DFT results

Q: What does SOGGA give for a neutral Mo vacancy (site 1 of 2) in Mo3VTe8 in P-6m2 (36-atom cell, from the pure elements) (remark: doubtful: it includes the strain energy of another functional's geometry)?
A: The formation energy E_f is 3.84 eV.

Q: What does GGA-PBEsol give for monoclinic ScCr2Te4 in C2/m, no. 12?
A: The N(E) within ~0.2 eV of EF is 0.538 states/eV per atom, the spin polarization around the Fermi energy is 46.83 % and the highest spin magnetic moment among all atomic sites is 3.227 μB.